{"formula": "monoclinic Ga2N4ScY", "sg": "Cm", "case": "at 9 GPa", "xc": "GGA-PBE", "longest N–neighbour distance in the first coordination sphere [Å]": 2.309, "volume change [%]": -5.567}